Calculations on a (101)-cut slab of Mg5Y (t_film ≈ 13 Å, surface ∥ parent {301}_tet, Ca replacing the outermost Mg) with GGA-PBEsol yield a mean nearest-neighbor separation of 3.154 Å, a geometric thickness (center to center of the outermost atoms) of 13.36 Å and a minimum distance d_min from a substitution site to any atom in the rest of the slab of 3.320 Å. With r²SCAN, we obtain for a (110) slab of Co2PdAl3 (space group P4/mmm) (film 5.9 angstroms in thickness) a mean nearest-neighbor separation of 2.480 Å, a vertical distance between the film's topmost and bottommost nuclei of 4.113 Å and a minimum atomic pair distance r_min of 2.431 Å. With r²SCAN, we obtain for a (110) slab of SrRh2SiGe (space group P4/nmm) (film 8.5 angstroms in thickness) a mean nearest-neighbor separation of 2.558 Å, a vertical distance between the film's topmost and bottommost nuclei of 6.632 Å and a minimum atomic pair distance r_min of 2.326 Å. With r²SCAN, we obtain for the (100) surface of Ca2MgPt2 (space group Immm) (8.6 Å film) a mean nearest-neighbor separation of 2.707 Å, a vertical distance between the film's topmost and bottommost nuclei of 6.571 Å and a minimum atomic pair distance r_min of 2.579 Å. Calculations on the (001) surface of La3GeS2 (space group Immm) (6.3 Å film) with r²SCAN yield a mean nearest-neighbor separation of 2.959 Å, a vertical distance between the film's topmost and bottommost nuclei of 4.112 Å and a minimum atomic pair distance r_min of 2.945 Å. Calculations on the (101) surface of Fe4Rh5Cu (space group P4/mmm) (5.8 Å film) with r²SCAN yield a mean nearest-neighbor separation of 2.466 Å, a vertical distance between the film's topmost and bottommost nuclei of 5.130 Å and a minimum atomic pair distance r_min of 2.410 Å. Calculations on the (001) surface of In2HfCl2Br4 (space group C2/m) (11.9 Å film) with HSE yield a mean nearest-neighbor separation of 2.706 Å, a vertical distance between the film's topmost and bottommost nuclei of 9.970 Å and a minimum atomic pair distance r_min of 2.389 Å. Calculations on a (010) slab of VWMo2Si8 (space group Cmm2) (film 7.8 angstroms in thickness) with r²SCAN yield a mean nearest-neighbor separation of 2.498 Å, a vertical distance between the film's topmost and bottommost nuclei of 6.352 Å and a minimum atomic pair distance r_min of 2.448 Å. Calculations on the (100) surface of FeRh2Pt (space group I-4m2) (7.6 Å film) with r²SCAN yield a mean nearest-neighbor separation of 2.610 Å, a vertical distance between the film's topmost and bottommost nuclei of 5.653 Å and a minimum atomic pair distance r_min of 2.595 Å. Calculations on a (10-10) slab of NaLiNb2Se4 (space group P-3m1) (film 9.1 angstroms in thickness) with r²SCAN yield a mean nearest-neighbor separation of 2.630 Å, a vertical distance between the film's topmost and bottommost nuclei of 8.499 Å and a minimum atomic pair distance r_min of 2.560 Å. Calculations on a (010) slab of arsenopyrite-type iridium pernitride (film 9.8 angstroms in thickness) with r²SCAN yield a mean nearest-neighbor separation of 1.597 Å, a vertical distance between the film's topmost and bottommost nuclei of 8.262 Å and a minimum atomic pair distance r_min of 1.345 Å. With HSE, we obtain for the (001) surface of RbO4I (space group I41/a) (12.9 Å film) a mean nearest-neighbor separation of 1.962 Å, a vertical distance between the film's topmost and bottommost nuclei of 11.76 Å and a minimum atomic pair distance r_min of 1.757 Å. Calculations on a (100) slab of orthorhombic Ag3Sn (film 7.2 angstroms in thickness) with r²SCAN yield a mean nearest-neighbor separation of 2.939 Å, a vertical distance between the film's topmost and bottommost nuclei of 5.078 Å and a minimum atomic pair distance r_min of 2.883 Å. With r²SCAN, we obtain for the (11-20) surface of CaScPt2Ga2 (space group P-3m1) (4.4 Å film) a mean nearest-neighbor separation of 2.644 Å, a vertical distance between the film's topmost and bottommost nuclei of 2.885 Å and a minimum atomic pair distance r_min of 2.574 Å. Calculations on a (100) slab of LuCuO3 (space group Pnma) (film 6.1 angstroms in thickness) with HSE yield a mean nearest-neighbor separation of 1.883 Å, a vertical distance between the film's topmost and bottommost nuclei of 4.811 Å and a minimum atomic pair distance r_min of 1.799 Å. With r²SCAN, we obtain for the (001) surface of Ir2Ni (space group I4/mmm) (10.8 Å film) a mean nearest-neighbor separation of 2.564 Å, a vertical distance between the film's topmost and bottommost nuclei of 8.810 Å and a minimum atomic pair distance r_min of 2.539 Å. With r²SCAN, we obtain for a (001) slab of Au3CuGa2 (space group Pmmn) (film 10.8 angstroms in thickness) a mean nearest-neighbor separation of 2.585 Å, a vertical distance between the film's topmost and bottommost nuclei of 9.247 Å and a minimum atomic pair distance r_min of 2.542 Å. With r²SCAN, we obtain for a (110) slab of Nb2V2C3 (space group C2/m) (film 8.7 angstroms in thickness) a mean nearest-neighbor separation of 2.027 Å, a vertical distance between the film's topmost and bottommost nuclei of 7.792 Å and a minimum atomic pair distance r_min of 1.957 Å. Calculations on a (001) slab of La3Ru2Cu4 (space group C2/m) (film 8.0 angstroms in thickness) with r²SCAN yield a mean nearest-neighbor separation of 2.595 Å, a vertical distance between the film's topmost and bottommost nuclei of 5.943 Å and a minimum atomic pair distance r_min of 2.352 Å. With HSE, we obtain for the (001) surface of CaZnP (space group C2/m) (6.3 Å film) a mean nearest-neighbor separation of 2.619 Å, a vertical distance between the film's topmost and bottommost nuclei of 3.549 Å and a minimum atomic pair distance r_min of 2.490 Å. With GGA-PBEsol, we obtain for a (010) slab of InSn3Bi (space group P2_1/m) (film 8.0 angstroms in thickness) (remark: doubtful: the cells may differ in a second way, such as a distortion that only some of them made, so their differences needn't come from the stated change) a mean nearest-neighbor separation of 3.058 Å and a vertical distance between the film's topmost and bottommost nuclei of 6.701 Å. Calculations on the (101) surface of Ti3FeRh2 (space group P4/mmm) (11.2 Å film) with r²SCAN yield a mean nearest-neighbor separation of 2.511 Å, a vertical distance between the film's topmost and bottommost nuclei of 10.30 Å and a minimum atomic pair distance r_min of 2.343 Å. Calculations on a (100) slab of La2AgSn2 (space group P4/mbm) (film 11.4 angstroms in thickness) with r²SCAN yield a mean nearest-neighbor separation of 3.068 Å, a vertical distance between the film's topmost and bottommost nuclei of 10.68 Å and a minimum atomic pair distance r_min of 2.874 Å. With r²SCAN, we obtain for a (100) slab of BaCaPt (space group P4/nmm) (film 7.1 angstroms in thickness) a mean nearest-neighbor separation of 2.973 Å, a vertical distance between the film's topmost and bottommost nuclei of 5.742 Å and a minimum atomic pair distance r_min of 2.836 Å.